DFT results

Calculations on Rb$_2$NiF$_5$ (P4/mmm, tetragonal) with hybrid DFT (HSE06) yield a computed band gap of 3.71 eV. Calculations on CsSnH3 (R3m) with hybrid DFT (HSE06) yield a computed band gap of 2.22 eV. Calculations on (H3O)2NaAl3F12 (P63/mmc) with GW (G0W0 from r²SCAN) yield a computed band gap of 12.76 eV. With r²SCAN+rVV10, we obtain for K$_3$InP$_2$ (Ibam, orthorhombic) a computed band gap of 1.24 eV.